Simulation summary

Within r²SCAN, intermetallic ScHf3 (space group Pm-3m) is found to have an rms Fermi velocity of 3.05 10⁵ m/s, an unscreened plasma frequency along a of 4.25 eV, a plasma frequency ωp along b of 4.25 eV and a c-axis plasma frequency of 4.25 eV.

strontium indium oxide (SrIn2O4) (space group P21/c) was studied in r²SCAN, where its formation energy equals -2.11 eV atom⁻¹.

Within isotropic Eliashberg theory in r2SCAN, intermetallic Ba12Pt5Ag (space group C2/m) is found to have an isotropic Eliashberg Tc (r2SCAN) of 0.0 K.

Within r2SCAN+rVV10, Zn4(P2S6)3 (space group C2/m) is found to have a r2SCAN phonon thermal conductivity in the a direction at 300 K from Boltzmann transport theory of 1.45 W/m·K, a lattice contribution to the thermal conductivity along b at 300 K (Boltzmann transport, r2SCAN meta-GGA) of 2.30 W/m·K, a lattice thermal conductivity κL in the c direction at 300 K from the phonon BTE with the r2SCAN functional of 0.90 W/m·K, a mean free path above which phonons carry half of the heat at 300 K (Boltzmann transport, r²SCAN) of 39.8 nm, a lattice contribution to the thermal conductivity at 300 K (directional average, single isotope per element, r2SCAN + BTE) of 1.56 W/m·K and a relative weight of four-phonon processes in the scattering of heat-conducting phonons at 300 K (r2SCAN Boltzmann transport) of 12.0 %.

Within r2SCAN+rVV10, In2Te (space group R-3m) is found to have a cell volume per atom of 30.2 Å³ per atom.

Within Boltzmann equation in the hybrid HSE06, gallium aluminum antimonide (GaAlSb2) (space group P-4m2) (temperature: 300, grain: 20) is found to have a mean phonon thermal conductivity at 300 K from Boltzmann transport with the HSE06 hybrid functional of 45.78 W/m·K, a lattice contribution to the thermal conductivity at 300 K, minimized over direction (Boltzmann equation, HSE06 hybrid functional) of 43.04 W/m·K, a lattice thermal conductivity anisotropy ratio κ_max/κ_min at 300 K (BTE, HSE06) of 1.10, an avg. phonon linewidth/frequency (300 K, BTE, HSE06) of 0.40 %, a relative coherence contribution to the lattice thermal conductivity at 300 K (BTE, HSE06) of 0.06 % and a directionally averaged HSE06 κL at 300 K with 20 nm grains of 4.03 W/m·K.

CaMgBi (space group P4/nmm) was studied in r2SCAN+rVV10, where its D_calc equals 5.33 g/cc, its ΔE vs. competing phases equals 167 meV/atom, its E_coh per atom equals 2.77 eV atom⁻¹ and its Fermi-level density of states equals 0.46 per eV per atom.

cotunnite HfO2 (space group Pnma) (temperature: 300, mass of: Hf, mass: 47.9) was studied in Boltzmann equation in r2SCAN, with Hf's mass set to 47.9, where its wave-like tunneling fraction of the lattice thermal conductivity at 300 K from the Boltzmann transport equation in r2SCAN with the mass of one element altered equals 9.00 %, its four-phonon scattering fraction for heat-carrying modes at 300 K from the Boltzmann transport equation with r2SCAN and an altered atomic mass for one element equals 10.0 %, its mean free path Λ50 at which the normalized cumulative κ_lat reaches 0.5 (r²SCAN BTE, one element's mass modified, T = 300 K) equals 7.7 nm, its lattice thermal conductivity along the a axis at 300 K from the Boltzmann transport equation in r2SCAN with the atomic mass of one element changed equals 8.97 W/m·K, its b-axis lattice thermal conductivity at 300 K (BTE, r2SCAN) with the atomic mass of one element changed equals 9.12 W/m·K and its c-axis lattice thermal conductivity at 300 K from the Boltzmann transport equation in r2SCAN with the atomic mass of one element altered equals 7.27 W/m·K.

Within r²SCAN, CaGaO(BO3) (space group Ccc2) is found to have a maximum directional lattice thermal conductivity at 300 K from the Boltzmann transport equation with r2SCAN of 4.07 W/m·K.

a (121)-oriented RbNbTeO6 surface (space group Imma) was studied in r²SCAN (remark: may be polar), where its surface energy γ equals 1.01 J/m².

yttrium hafnium nitride (YHf4N5) (space group I4/m) was studied in the bands' velocities (r2SCAN, with PBEsol's spin-orbit correction), where its ħω_p (r²SCAN) equals 7.44 eV.

Within PBEsol, a (011)-oriented orthorhombic NiSi surface (space group Pnma) (no spin) is found to have a surface energy γ of 1.89 J/m².